r2SCAN gives orthorhombic titanium zinc oxide (Ti₂ZnO) (#63) a Wulff shape elongation of 1.02, a flatness of the crystal's equilibrium form of 1.06, an area fraction of the dominant facet family in the Wulff shape of 35.8 %, a ⟨γ⟩_Wulff of 1.60 J/m2, a formation energy of a 5 nm nanoparticle of -1.307 eV atom⁻¹ and a particle sphericity from the Wulff construction of 0.93. r²SCAN+rVV10 gives tetragonal Ca-Hg-Bi compound CaHg₂Bi (#139) a Wulff shape elongation of 1, a flatness of the crystal's equilibrium form of 1.035, an area fraction of the dominant facet family in the Wulff shape of 40 %, a ⟨γ⟩_Wulff of 0.60 J/m2, a formation energy of a 5 nm nanoparticle of -0.345 eV atom⁻¹ and a particle sphericity from the Wulff construction of 0.95. r²SCAN+rVV10 gives tetragonal BeCdSi₂P₄ (#82) a Wulff shape elongation of 1.14, a flatness of the crystal's equilibrium form of 1, a ⟨γ⟩_Wulff of 1.09 J/m2, a formation energy of a 5 nm nanoparticle of -0.157 eV atom⁻¹ and a particle sphericity from the Wulff construction of 0.94. r2SCAN predicts that monoclinic barium vanadium sulfide (Ba₂VS₄) (#11) has a Wulff shape elongation of 1.1, a flatness of the crystal's equilibrium form of 1.04, an area fraction of the dominant facet family in the Wulff shape of 35 %, a ⟨γ⟩_Wulff of 0.326 J/m2, a formation energy of a 5 nm nanoparticle of -1.816 eV atom⁻¹ and a particle sphericity from the Wulff construction of 0.87. r2SCAN gives orthorhombic tantalum vanadium oxide (TaVO₅) (#62) a Wulff shape elongation of 1.184, a flatness of the crystal's equilibrium form of 1.18, an area fraction of the dominant facet family in the Wulff shape of 56 %, a ⟨γ⟩_Wulff of 0.65 J/m2, a formation energy of a 5 nm nanoparticle of -2.736 eV atom⁻¹ and a particle sphericity from the Wulff construction of 0.82. r2SCAN gives orthorhombic barium nickel germanide (BaNi₅Ge₃) (#63) a Wulff shape elongation of 1.05, a flatness of the crystal's equilibrium form of 1.08, an area fraction of the dominant facet family in the Wulff shape of 20 %, a ⟨γ⟩_Wulff of 1.289 J/m2, a formation energy of a 5 nm nanoparticle of -0.239 eV atom⁻¹ and a particle sphericity from the Wulff construction of 0.95. r²SCAN+rVV10 gives Hf3Zn3N (Fd-3m) a Wulff shape elongation of 1, a flatness of the crystal's equilibrium form of 1, a ⟨γ⟩_Wulff of 2.27 J/m2, a formation energy of a 5 nm nanoparticle of -0.566 eV atom⁻¹ and a particle sphericity from the Wulff construction of 0.98. r2SCAN predicts that Sc4V2O9 (P-3c1) has a Wulff shape elongation of 1, a flatness of the crystal's equilibrium form of 1.02, an area fraction of the dominant facet family in the Wulff shape of 53 %, a ⟨γ⟩_Wulff of 1.36 J/m2 and a formation energy of a 5 nm nanoparticle of -3.278 eV atom⁻¹. r2SCAN predicts that orthorhombic hafnium titanium carbide (HfTi₂C₃) (#71) has a Wulff shape elongation of 1, a flatness of the crystal's equilibrium form of 1, an area fraction of the dominant facet family in the Wulff shape of 67 %, a ⟨γ⟩_Wulff of 1.768 J/m2, a formation energy of a 5 nm nanoparticle of -0.786 eV atom⁻¹ and a particle sphericity from the Wulff construction of 0.81. r2SCAN gives Sc3Te2S (Immm) a Wulff shape elongation of 1.18, a flatness of the crystal's equilibrium form of 1.031, an area fraction of the dominant facet family in the Wulff shape of 48 %, a ⟨γ⟩_Wulff of 0.43 J/m2, a formation energy of a 5 nm nanoparticle of -1.441 eV atom⁻¹ and a particle sphericity from the Wulff construction of 0.83. r2SCAN gives rhombohedral indium rhenium oxide (In₆ReO₁₂) (#148) a Wulff shape elongation of 1.07. r2SCAN predicts that tetragonal V-Ni-Cu compound VNi₅Cu₂ (#139) has a Wulff shape elongation of 1, a flatness of the crystal's equilibrium form of 1.2, a ⟨γ⟩_Wulff of 2.276 J/m2, a formation energy of a 5 nm nanoparticle of 0.107 eV atom⁻¹ and a particle sphericity from the Wulff construction of 0.94. r2SCAN gives Sc3GeN (P4/mbm) a Wulff shape elongation of 1.03, a flatness of the crystal's equilibrium form of 1, an area fraction of the dominant facet family in the Wulff shape of 30 %, a ⟨γ⟩_Wulff of 1.37 J/m2, a formation energy of a 5 nm nanoparticle of -1.118 eV atom⁻¹ and a particle sphericity from the Wulff construction of 0.94. r2SCAN predicts that orthorhombic CuPSe (#62) has a Wulff shape elongation of 1.01, a flatness of the crystal's equilibrium form of 1.197, an area fraction of the dominant facet family in the Wulff shape of 46 %, a ⟨γ⟩_Wulff of 0.39 J/m2, a formation energy of a 5 nm nanoparticle of -0.121 eV atom⁻¹ and a particle sphericity from the Wulff construction of 0.88. r2SCAN predicts that orthorhombic hafnium copper silicide (HfCuSi) (#62) has a Wulff shape elongation of 1.02, a flatness of the crystal's equilibrium form of 1.012, an area fraction of the dominant facet family in the Wulff shape of 29 %, a ⟨γ⟩_Wulff of 2.00 J/m2, a formation energy of a 5 nm nanoparticle of -0.405 eV atom⁻¹ and a particle sphericity from the Wulff construction of 0.95. r2SCAN gives orthorhombic Y-Pt compound Y₃Pt (#62) a Wulff shape elongation of 1.07, a flatness of the crystal's equilibrium form of 1.042, an area fraction of the dominant facet family in the Wulff shape of 23 %, a ⟨γ⟩_Wulff of 1.12 J/m2, a formation energy of a 5 nm nanoparticle of -0.514 eV atom⁻¹ and a particle sphericity from the Wulff construction of 0.97. r2SCAN gives cubic Ag₃GeO₄ (#218) a Wulff shape elongation of 1, a flatness of the crystal's equilibrium form of 1, an area fraction of the dominant facet family in the Wulff shape of 71 %, a ⟨γ⟩_Wulff of 0.607 J/m2, a formation energy of a 5 nm nanoparticle of -0.696 eV atom⁻¹ and a particle sphericity from the Wulff construction of 0.94. r2SCAN gives Sr2CuO3 (Immm) a Wulff shape elongation of 1.06, a flatness of the crystal's equilibrium form of 1.217, an area fraction of the dominant facet family in the Wulff shape of 37 %, a ⟨γ⟩_Wulff of 0.85 J/m2, a formation energy of a 5 nm nanoparticle of -2.210 eV atom⁻¹ and a particle sphericity from the Wulff construction of 0.86. r²SCAN+rVV10 predicts that Rb2Pt(CN)4 (Imma) has a Wulff shape elongation of 1.2, a flatness of the crystal's equilibrium form of 1.638, an area fraction of the dominant facet family in the Wulff shape of 41 %, a ⟨γ⟩_Wulff of 0.27 J/m2, a formation energy of a 5 nm nanoparticle of -0.217 eV atom⁻¹ and a particle sphericity from the Wulff construction of 0.86. r²SCAN+rVV10 gives tetragonal Sc-Zr-Bi compound ScZrBi (#139) a Wulff shape elongation of 1, a flatness of the crystal's equilibrium form of 1.39, an area fraction of the dominant facet family in the Wulff shape of 39 %, a ⟨γ⟩_Wulff of 1.196 J/m2, a formation energy of a 5 nm nanoparticle of -0.360 eV atom⁻¹ and a particle sphericity from the Wulff construction of 0.91. r2SCAN gives tetragonal Zr-Co-In compound Zr₂Co₂In (#127) a Wulff shape elongation of 1.01, a flatness of the crystal's equilibrium form of 1, an area fraction of the dominant facet family in the Wulff shape of 35 %, a ⟨γ⟩_Wulff of 1.818 J/m2, a formation energy of a 5 nm nanoparticle of -0.100 eV atom⁻¹ and a particle sphericity from the Wulff construction of 0.96. r2SCAN gives orthorhombic La-Ce-Ni-Pt compound LaCeNiPt (#38) a Wulff shape elongation of 1.1, a flatness of the crystal's equilibrium form of 1.06, an area fraction of the dominant facet family in the Wulff shape of 39 %, a ⟨γ⟩_Wulff of 0.871 J/m2, a formation energy of a 5 nm nanoparticle of -0.567 eV atom⁻¹ and a particle sphericity from the Wulff construction of 0.90. r²SCAN+rVV10 predicts that trigonal lithium titanium telluride (LiTi₃Te₆) (#164) has a Wulff shape elongation of 1, a flatness of the crystal's equilibrium form of 2.55, an area fraction of the dominant facet family in the Wulff shape of 54 %, a ⟨γ⟩_Wulff of 0.35 J/m2, a formation energy of a 5 nm nanoparticle of -0.799 eV atom⁻¹ and a particle sphericity from the Wulff construction of 0.78. r2SCAN gives Y2Ru3Ge5 (Ibam) a Wulff shape elongation of 1.02, a flatness of the crystal's equilibrium form of 1.13, an area fraction of the dominant facet family in the Wulff shape of 22 %, a ⟨γ⟩_Wulff of 1.441 J/m2, a formation energy of a 5 nm nanoparticle of -0.480 eV atom⁻¹ and a particle sphericity from the Wulff construction of 0.96. r2SCAN predicts that Fe2Ni3 (C2/m) has a Wulff shape elongation of 1.02, a flatness of the crystal's equilibrium form of 1.01, a ⟨γ⟩_Wulff of 2.322 J/m2, a formation energy of a 5 nm nanoparticle of 0.131 eV atom⁻¹ and a particle sphericity from the Wulff construction of 0.94. r2SCAN predicts that tetragonal Th-Cu-Sn compound ThCu₂Sn₂ (#129) has a Wulff shape elongation of 1.05, a flatness of the crystal's equilibrium form of 1, an area fraction of the dominant facet family in the Wulff shape of 29 %, a ⟨γ⟩_Wulff of 1.06 J/m2, a formation energy of a 5 nm nanoparticle of -0.200 eV atom⁻¹ and a particle sphericity from the Wulff construction of 0.97. r2SCAN gives monoclinic Ta-Mo compound Ta₅Mo₂ (#12) a Wulff shape elongation of 1.01, a flatness of the crystal's equilibrium form of 1.01, a ⟨γ⟩_Wulff of 2.84 J/m2, a formation energy of a 5 nm nanoparticle of 0.246 eV atom⁻¹ and a particle sphericity from the Wulff construction of 0.95. r²SCAN+rVV10 predicts that monoclinic InSbTe₄ (#12) has a Wulff shape elongation of 1.04, a flatness of the crystal's equilibrium form of 1.47, an area fraction of the dominant facet family in the Wulff shape of 27 %, a ⟨γ⟩_Wulff of 0.26 J/m2, a formation energy of a 5 nm nanoparticle of -0.077 eV atom⁻¹ and a particle sphericity from the Wulff construction of 0.90. r2SCAN gives tetragonal Mg-Fe-Sn compound MgFeSn₄ (#140) a Wulff shape elongation of 1, a flatness of the crystal's equilibrium form of 1.107, an area fraction of the dominant facet family in the Wulff shape of 30 %, a ⟨γ⟩_Wulff of 0.62 J/m2, a formation energy of a 5 nm nanoparticle of 0.183 eV atom⁻¹ and a particle sphericity from the Wulff construction of 0.96. r²SCAN+rVV10 predicts that ScF3 (P6/mmm) (remark: with most of the surface rearranged) has a Wulff shape elongation of 2.139, a flatness of the crystal's equilibrium form of 1, an area fraction of the dominant facet family in the Wulff shape of 80 %, a ⟨γ⟩_Wulff of 0.46 J/m2, a formation energy of a 5 nm nanoparticle of -4.184 eV atom⁻¹ and a particle sphericity from the Wulff construction of 0.81. r2SCAN predicts that monoclinic bismuth ruthenium oxide (Bi₅Ru₂O₁₂) (#12) has a Wulff shape elongation of 1.14 and a ⟨γ⟩_Wulff of 0.48 J/m2. r²SCAN+rVV10 predicts that rhombohedral yttrium titanium nitride (Y₈TiN₆) (#148) has a Wulff shape elongation of 1, a flatness of the crystal's equilibrium form of 1.208, an area fraction of the dominant facet family in the Wulff shape of 55 %, a ⟨γ⟩_Wulff of 1.24 J/m2, a formation energy of a 5 nm nanoparticle of -1.330 eV atom⁻¹ and a particle sphericity from the Wulff construction of 0.90.